Within DFT-r2SCAN, cesium hexafluorophosphate (R-3m, no. 166) is found to have a high-frequency dielectric constant of 1.94.

Within DFT-r2SCAN, monoclinic indium tantalate is found to have a high-frequency dielectric constant of 4.50, a lowest optical phonon frequency at Γ of 108 cm⁻¹ and a top of the phonon spectrum at Γ with the LO–TO correction applied of 821 cm⁻¹.

Within DFT-HSE06, BeCO3 (Ama2) is found to have a high-frequency dielectric constant of 2.33, a lowest optical phonon frequency at Γ of 134 cm⁻¹ and a top of the phonon spectrum at Γ with the LO–TO correction applied of 1774 cm⁻¹.

Sn2ClF7 (P4mm, no. 99) was studied in DFT-r2SCAN, where its high-frequency dielectric constant equals 2.38.

Within r2SCAN+U, cadmium hexafluorozirconate (R-3, no. 148) is found to have a high-frequency dielectric constant of 2.13, a lowest optical phonon frequency at Γ of 67 cm⁻¹ and a top of the phonon spectrum at Γ with the LO–TO correction applied of 629 cm⁻¹.

merwinite (tricalcium magnesium disilicate) was studied in DFT-r2SCAN, where its high-frequency dielectric constant equals 3.04, its lowest optical phonon frequency at Γ equals 42 cm⁻¹ and its top of the phonon spectrum at Γ with the LO–TO correction applied equals 1076 cm⁻¹.

Within DFT-PBEsol, titanium difluoride (Fm-3m, no. 225) is found to have a high-frequency dielectric constant of 4.11, a lowest optical phonon frequency at Γ of 311 cm⁻¹ and a top of the phonon spectrum at Γ with the LO–TO correction applied of 425 cm⁻¹.

NaCaBi (F-43m, no. 216) was studied in DFT-r2SCAN, where its high-frequency dielectric constant equals 6.90.

chalcopyrite CuBS2 was studied in DFT-HSE06, where its high-frequency dielectric constant equals 6.82, its lowest optical phonon frequency at Γ equals 98 cm⁻¹ and its top of the phonon spectrum at Γ with the LO–TO correction applied equals 720 cm⁻¹.

PbVF7 (Pm, no. 6) was studied in r2SCAN+U, where its high-frequency dielectric constant equals 3.29, its lowest optical phonon frequency at Γ equals 40 cm⁻¹ and its top of the phonon spectrum at Γ with the LO–TO correction applied equals 779 cm⁻¹.

Within DFT-r2SCAN, Rb2Sr(O2)2 (I-42d, no. 122) is found to have a high-frequency dielectric constant of 2.66, a lowest optical phonon frequency at Γ of 62 cm⁻¹ and a top of the phonon spectrum at Γ with the LO–TO correction applied of 829 cm⁻¹.

Within DFT-HSE06, LiSc(CO3)2 (R-3, no. 148) is found to have a high-frequency dielectric constant of 2.88, a lowest optical phonon frequency at Γ of 161 cm⁻¹ and a top of the phonon spectrum at Γ with the LO–TO correction applied of 1631 cm⁻¹.

Within DFT-r2SCAN, As8P8Te4 (P-1, no. 2) is found to have a high-frequency dielectric constant of 8.10, a lowest optical phonon frequency at Γ of 26 cm⁻¹ and a top of the phonon spectrum at Γ with the LO–TO correction applied of 450 cm⁻¹.

Within DFT-r2SCAN, AgAl5S8 (F-43m, no. 216) is found to have a high-frequency dielectric constant of 5.95, a lowest optical phonon frequency at Γ of 95 cm⁻¹ and a top of the phonon spectrum at Γ with the LO–TO correction applied of 483 cm⁻¹.

HgPdSe2 (C2/m, no. 12) was studied in DFT-r2SCAN, where its high-frequency dielectric constant equals 13.09.